Computed values

HSE06-D3(BJ)//r2SCAN+rVV10 with a ωB97M-V cluster correction run on (101)-oriented alpha-cristobalite SiO₂ with a silanol number of 4.9 OH/nm2 (all single silanols), reaction O-H* + AsCl3 → O-AsCl2* + HCl (first ligand exchange), 1.63 nm² cell (remark: not checked against measurements) finished: reactant adsorption energy (negative if bound) = -0.63 eV, energy of reaction ΔE_r (reactants and products both separated) = -0.03 eV, reaction energy from isolated reactants to adsorbed products (before desorption) = -0.29 eV, E_des of the gas-phase product = 0.26 eV
RPBE//r2SCAN+rVV10 run on Si(100)-(2×1):I with one I per dimer atom, etch step (*Si)2(*SiI)SiI + H2O(g) → (*Si)2(*SiI)Si(OH) + HI(g) (H2O replacing I), 1.18 nm² cell (remark: not checked against measurements; includes the strain of a crowded layer) finished: reactant adsorption energy (negative if bound) = 0.05 eV, energy of reaction for infinitely separated reactants and products = -0.40 eV, reaction energy from separated reactants to adsorbed products = -0.36 eV, desorption energy E_des of the volatile product = -0.04 eV